First-principles data

Q: What does LDA give for LiYRhSb [F-43m]?
A: The average electron effective mass is 0.41 m_0.

Task: estimate the PBEsol result for Y3CuO6 [P-1, No. 2].
Answer: average electron effective mass 2.17 m_0

Q: What does PBEsol give for Sr4Se2BrCl3 [Cm, No. 8] (remark: doubtful)?
A: The average electron effective mass is 0.55 m_0.

Task: estimate the PBEsol result for Ba3P2O2Se6 [P-3m1, No. 164].
Answer: average electron effective mass 0.35 m_0

Q: What does LDA+U give for YCuOS [P4/nmm, No. 129]?
A: The average electron effective mass is 0.35 m_0.

Q: What does r²SCAN give for Na2Li2TiO4 [C2/m, No. 12] (remark: doubtful)?
A: The average electron effective mass is 1.88 m_0.

Q: What does vdW-DF2 give for HgInI [F-43m, No. 216]?
A: The average electron effective mass is 0.46 m_0.

Q: What does r²SCAN give for SrCaSn2N4 [P4mm, No. 99]?
A: The average electron effective mass is 0.23 m_0.

Q: What does PBEsol give for BeZn3S4 [P-43m, No. 215]?
A: The average electron effective mass is 0.23 m_0.

Q: What does HSE06 give for PbMgZn2Se2Te2 [Cm, No. 8] (remark: doubtful)?
A: The average electron effective mass is 0.58 m_0.

Q: What does SG4 give for Cs2KNaOAt2 [Immm, No. 71]?
A: The average electron effective mass is 0.29 m_0.

Task: estimate the mBEEF result for In3Ga2AlP6 [C222].
Answer: average electron effective mass 0.14 m_0

Task: estimate the LDA result for Ca3BAsO3 [P63/mmc] (remark: doubtful).
Answer: average electron effective mass 0.27 m_0

Q: What does r²SCAN give for In3Al3As5Sb [Cm, No. 8]?
A: The average electron effective mass is 0.07 m_0.

Task: estimate the mBJ result for RbLiZnSe2 [I-4m2].
Answer: average electron effective mass 0.30 m_0

Task: estimate the PBEsol result for K2Na2SeTe [P4mm, No. 99].
Answer: average electron effective mass 0.23 m_0

Task: estimate the LDA result for BaSiTe3 [P-1, No. 2].
Answer: average electron effective mass 0.54 m_0

Q: What does PBEsol give for BiNbO4 [Cmc2_1, No. 36] (remark: doubtful)?
A: The average electron effective mass is 0.78 m_0.

Q: What does optB88-vdW give for Ga2Al2BAs5 [R3m]?
A: The average electron effective mass is 0.08 m_0.

Task: estimate the LDA result for LiScAuAl [F-43m, No. 216].
Answer: average electron effective mass 0.93 m_0

Task: estimate the AK13 result for BaMg7O8 [P-6m2, No. 187].
Answer: average electron effective mass 0.39 m_0

Q: What does TM give for Ca4Ga6O13 [I-43m, No. 217]?
A: The average electron effective mass is 0.40 m_0.

Task: estimate the HISS result for Mg2HgSTe2 [Imm2, No. 44].
Answer: average electron effective mass 0.19 m_0

Q: What does mTASK give for AgCuAl2S4 [I-42m]?
A: The average electron effective mass is 0.29 m_0.

Task: estimate the LDA result for RbCuSe [I4/mmm, No. 139].
Answer: average electron effective mass 0.44 m_0

Q: What does r2SCAN+D3(BJ) give for Y2Se2S [P-1, No. 2] (remark: doubtful)?
A: The average electron effective mass is 0.43 m_0.

Q: What does r²SCAN give for SnZn3SSe3 [Pmm2]?
A: The average electron effective mass is 0.28 m_0.

Task: estimate the r2SCAN+rVV10 result for Cu2TeI2Br4 [P-1] (remark: doubtful).
Answer: average electron effective mass 0.66 m_0

Task: estimate the LDA result for Mg2ZrS4 [C2/m, No. 12] (remark: doubtful).
Answer: average electron effective mass 0.63 m_0

Q: What does HSE06 give for KLaSrF6 [P3]?
A: The average electron effective mass is 0.67 m_0.

Q: What does r2SCAN+rVV10 give for Li2MgSnSe2Te2 [C2] (remark: doubtful)?
A: The average electron effective mass is 0.26 m_0.

Q: What does LDA give for CsRb2ReO4 [I-4, No. 82] (remark: doubtful)?
A: The average electron effective mass is 2.18 m_0.